Computed values

| Formula | Case | Method | Remark | Initial-state O 1s core-level binding energy shift relative to the O average in the defect-free film [eV] | Initial-state O 1s core-level binding energy shift relative to the same atom in the defect-free structure [eV] |
|---|---|---|---|---|---|
| InGaZnO4 with an amorphous structure | O atom (bonded to 1 In, 1 Ga and 1 Zn; 3.67 Å from the defect) at interstitial H (charge -1; as a hydroxyl; nearest metals Ga at 2.5 Å, Ga at 2.7 Å, In at 2.8 Å, Ga at 3.2 Å and Zn at 3.2 Å) | r2SCAN | not checked against measurements; a learned potential made the glass; it may ionize in a larger cell; metals trap two of the electrons, and in HSE06 such forms are almost never as stable as charge +1; includes a lasting rearrangement of the glass; without the cell's charged background, about 0.2 eV higher per unit of positive charge; with the core hole its sign may differ | -0.07 | 0.10 |